First-principles data

With r2SCAN, we obtain for the (101) face of CaZn5Zr4 (P4/mmm, no. 123) (film 13.2 angstroms in thickness) a mean nearest-neighbour (NN) spacing of 2.845 Å, a z_max − z_min of the slab's atomic positions of 12.57 Å and a shortest interatomic distance d_min of 2.737 Å.
With LDA, we obtain for a neutral Al-on-Ir antisite in Ir2Cu3Al5 (C2/m) (30-atom cell) a density of states within about 0.4 eV of the Fermi energy of 0.275 states/eV per atom.